orthorhombic Pb2Cu3O2(NO3)2(SeO3)2 (Cmc2_1) by r2SCAN+rVV10 => average phonon frequency of the Pb atoms 79 cm^-1, average phonon frequency of the Cu atoms 215 cm^-1, average phonon frequency of the N atoms 917 cm^-1, average phonon frequency of the Se atoms 266 cm^-1, average phonon frequency of the O atoms 446 cm^-1
monoclinic Ba2GaGeN (P2_1/m) by r2SCAN with spin–orbit coupling (remark: The undoped crystal's own electrons and holes change the coefficient by 10 μV/K or more up to 10¹⁹ per cm³ at 300 K, up to 10²⁰ at 600 K and up to 10²⁰ at 900 K, and the second set's often at heavier doping and lower temperature too. Those values hang on the gap, and on giving electrons and holes the same relaxation time. r2SCAN usually makes a gap too narrow. HSE06 gives these bands a gap of 0.37 eV) => intrinsic conductivity per unit relaxation time (σ/τ) at T = 300 K 0.44 ×10¹⁸ per Ω m s, intrinsic conductivity per unit relaxation time (σ/τ) at T = 600 K 3.3 ×10¹⁸ per Ω m s, intrinsic conductivity per unit relaxation time (σ/τ) at T = 900 K 7.6 ×10¹⁸ per Ω m s
orthorhombic BaLaON (Pca2_1) by r2SCAN => upper limit of the phonon spectrum 525 cm^-1, highest Γ-point LO phonon wavenumber 525 cm^-1, DOS-weighted average phonon frequency ω_av 208 cm^-1, Debye characteristic temperature from the first moment of the phonon spectrum 400 K, largest gap in the phonon spectrum 0 cm^-1, zero-point energy 38.8 meV per atom
orthorhombic Rb2P3 (Fmmm) by r2SCAN with spin–orbit coupling (remark: The undoped crystal's own electrons and holes change the coefficient by 10 μV/K or more up to 10¹⁸ per cm³ at 900 K, and the second set's often at heavier doping and lower temperature too. Those values hang on the gap, and on giving electrons and holes the same relaxation time. r2SCAN usually makes a gap too narrow. HSE06 gives these bands a gap of 1.35 eV) => Seebeck coefficient S_a of the undoped material at 600 K 81 μV/K, Seebeck coefficient S_a of the undoped material at 900 K 21 μV/K, Seebeck coefficient along b at zero doping and T = 600 K 335 μV/K, Seebeck coefficient along b at zero doping and T = 900 K 267 μV/K, undoped thermopower at 600 K with ∇T along c -653 μV/K, undoped thermopower at 900 K with ∇T along c -462 μV/K
Li2O (Fm-3m), holes by HSE06 with spin–orbit coupling => largest ratio of power factor to scattering time at 300 K 30 ×10¹⁰ W/(m K² s), largest ratio of power factor to scattering time at 600 K 66 ×10¹⁰ W/(m K² s), largest ratio of power factor to scattering time at 900 K 94 ×10¹⁰ W/(m K² s)
monoclinic CdC4N2H4Cl2 (C2/m), electron transport by HSE06 with spin–orbit coupling => Seebeck coefficient S at T = 900 K and doping concentration 1e+18 cm⁻³ -706 μV/K, Seebeck coefficient S at T = 900 K and doping concentration 1e+19 cm⁻³ -507 μV/K, Seebeck coefficient S at T = 900 K and doping concentration 1e+20 cm⁻³ -310 μV/K, Seebeck coefficient S at T = 900 K and doping concentration 1e+21 cm⁻³ -125 μV/K
tetragonal AgIn3P2Te2 (P-4m2) by r2SCAN+rVV10 => specific heat c_v at 298 K 0.244 kJ/(kg K)
monoclinic Cu2ZnSiTe2S2 (C2) by r2SCAN => fixed-lattice dE_CBM/dT at 300 K -0.22 meV/K, ZPR_c at fixed lattice constants -38 meV, fixed-lattice ΔE_CBM(300 K) -83 meV
cubic perovskite NdAlO3 (Pm-3m), holes by r2SCAN with spin–orbit coupling => largest ratio of power factor to scattering time at 300 K 16 ×10¹⁰ W/(m K² s), largest ratio of power factor to scattering time at 600 K 48 ×10¹⁰ W/(m K² s), largest ratio of power factor to scattering time at 900 K 80 ×10¹⁰ W/(m K² s)
Pb3O4 (Pbam) by r2SCAN => specific heat c_v at 298 K 0.221 kJ/(kg K)
trigonal MgZrCl6 (P-31c), T = 300 K by r2SCAN+rVV10 => lattice thermal conductivity along the a axis within a single 100 nm grain 1.8 W/mK, lattice thermal conductivity along the b axis within a single 100 nm grain 1.8 W/mK, lattice thermal conductivity along the c axis within a single 100 nm grain 0.54 W/mK
tetragonal Rb2ScSi4O10F (I4/m), holes in the valence band by HSE06 with spin–orbit coupling => Seebeck coefficient S at T = 900 K and doping concentration 1e+18 cm⁻³ 778 μV/K, Seebeck coefficient S at T = 900 K and doping concentration 1e+19 cm⁻³ 579 μV/K, Seebeck coefficient S at T = 900 K and doping concentration 1e+20 cm⁻³ 380 μV/K, Seebeck coefficient S at T = 900 K and doping concentration 1e+21 cm⁻³ 180 μV/K